Q: What does DD-PBE0 on HSE06 geometries give for the vacancy-boron pair (V_Ga–B_Ga) in hexagonal gallium mononitride (charge -1, spin 1, about C1 symmetry, nucleus: Ga with 4 N at 1.92 to 1.95 Å, 3.98 Å from the atom with the most spin)?
A: The local spin population from Voronoi analysis is -0.002 electrons.

Task: estimate the DD-PBE0 on HSE06 geometries result for the fluorine interstitial (F_i) in low quartz (silicon(IV) oxide) (charge 0, spin 1/2, about C1 symmetry, nucleus: Si with 4 O at 1.60 to 1.68 Å, 1.68 Å from the atom with the most spin).
Answer: local spin population from Voronoi analysis -0.004 electrons

Task: estimate the HSE06 result for a silicon dopant on a hafnium site (Si_Hf) in o-hafnium(IV) oxide in Pca21 (charge -1, spin 1/2, about C1 symmetry, nucleus: Si with 3 O at 1.68 to 1.71 Å, part of the defect and with the most spin) (remark: the electron may be partly the host's own).
Answer: local spin population from Voronoi analysis 0.601 electrons, net s-electron spin within the atom's projector augmented-wave sphere 0.189 electrons, net p-electron spin within the atom's projector augmented-wave sphere 0.169 electrons and d contribution to the site's PAW-sphere spin magnetisation 0.007 electrons

Q: What does DD-PBE0 on HSE06 geometries give for interstitial Y in diamond cubic Si in Fd-3m (charge +2, spin 1/2, about C3v symmetry, nucleus: Si with 4 Si at 2.35 Å, 5.99 Å from the atom with the most spin, mean of 3 alike)?
A: The local spin population from Voronoi analysis is 0.007 electrons.

Task: estimate the HSE06 result for a vacancy (V_Ge) in α-germanium (at the measured lattice, charge -3, spin 1/2, about C1 symmetry, nucleus: Ge with 3 Ge at 2.49 to 2.53 Å, with the most spin) (remark: probably depends on the cell's size; sensitive to the k-mesh).
Answer: local spin population from Voronoi analysis 0.180 electrons, net s-electron spin within the atom's projector augmented-wave sphere 0.049 electrons and net p-electron spin within the atom's projector augmented-wave sphere 0.071 electrons

Q: What does HSE06 give for the vacancy-vacancy pair (V_O–V_O) in cubic yttrium sesquioxide in Ia-3 (charge +1, spin 1/2, about C2 symmetry, nucleus: Y with 5 O at 2.21 to 2.29 Å, 4.15 Å from the atom with the most spin, mean of 2 alike)?
A: The local spin population from Voronoi analysis is 0.079 electrons, the net s-electron spin within the atom's projector augmented-wave sphere is 0.003 electrons, the net p-electron spin within the atom's projector augmented-wave sphere is 0.019 electrons, the d contribution to the site's PAW-sphere spin magnetisation is 0.017 electrons and the f component of the site's PAW-sphere spin magnetisation is 0.002 electrons.

Task: estimate the DD-PBE0 on HSE06 geometries result for the nitrogen-boron pair (N_C–B_C) in 4H-carborundum in P63mc (4H polytype, charge +1, spin 1/2, on the hexagonal site of C and the quasi-cubic site of C, about C1 symmetry, nucleus: Si with 3 C at 1.87 to 1.91 Å and 1 B at 1.98 Å, 1.98 Å from the atom with the most spin).
Answer: local spin population from Voronoi analysis 0.049 electrons

Q: What does r2SCAN on HSE06 geometries give for the iron interstitial (Fe_i) in beta-trisilicon tetranitride (charge -2, spin 1, about Cs symmetry, nucleus: Fe with 4 Si at 2.29 to 2.42 Å and 3 N at 2.37 to 2.45 Å, part of the defect and with the most spin)?
A: The local spin population from Voronoi analysis is 2.260 electrons.

Task: estimate the DD-PBE0 on HSE06 geometries result for a vacancy on the nitrogen sublattice (V_N) in disilicon dinitride oxide in Cmc21 (charge +2, spin 1/2, about C1 symmetry, nucleus: Si with 1 O at 1.62 Å and 3 N at 1.71 to 1.75 Å, 2.91 Å from the atom with the most spin) (remark: this charge is never the stable one).
Answer: local spin population from Voronoi analysis 0.006 electrons

Task: estimate the r2SCAN on HSE06 geometries result for the vacancy-fluorine pair (V_Ga–F_O) in monoclinic gallium sesquioxide (charge +1, spin 3/2, on the Ga site with 4 O at a mean 1.84 Å and the O site with 3 Ga at a mean 1.91 Å, about Cs symmetry, nucleus: Ga with 6 O at 1.91 to 2.06 Å, 3.42 Å from the atom with the most spin, mean of 2 alike) (remark: the ground state is unsure).
Answer: local spin population from Voronoi analysis -0.007 electrons

Q: What does r2SCAN on HSE06 geometries give for arsenic on a lattice site (As_C) in carbon in Fd-3m (charge 0, spin 1/2, about C3v symmetry, nucleus: C with 4 C at 1.54 to 1.56 Å, 2.96 Å from the atom with the most spin, mean of 3 alike) (remark: the cell is far too small for this state)?
A: The local spin population from Voronoi analysis is 0.012 electrons.

Q: What does PBEsol on HSE06 geometries give for interstitial F in zinc-blende SiGe in F-43m (an ordered alloy, charge 0, spin 1/2, about Cs symmetry, nucleus: Si with 4 Ge at 2.38 to 2.40 Å, 5.51 Å from the atom with the most spin, mean of 2 alike) (remark: this charge is never the stable one)?
A: The local spin population from Voronoi analysis is 0.022 electrons.